## K2AuTlI6 in P4/mmm
PBE results
formation energy: -0.79 eV atom⁻¹